Simulation summary

Na2Li5Sn4 (R-3m, rhombohedral); r2SCAN; unscreened plasma energy of free electrons: 2.89 eV; least unscreened plasma energy over polarisations: 0.78 eV; lowest plasmon: 11.49 eV; sunlight absorbed by an opaque piece: 54 %; daylight through a 10 nm film: 35 %; width of hyperbolic range: 0.14 eV
Ca2PtB10 (Pbam); r2SCAN; nearest neighbours (B–B): 1.68 Å; nearest neighbours (Pt–B): 2.22 Å; nearest neighbours (Ca–B): 2.91 Å
PdTeO3 (C2/m, monoclinic); r²SCAN+rVV10; hole mass (at 5° from a): 0.60 m_e; hole mass (along b): 3.4 m_e; hole mass (at 5° from the normal to the ab plane): 11 m_e
Pb4SBr6 (Cm); r²SCAN+rVV10; volume: 31 Å³ per atom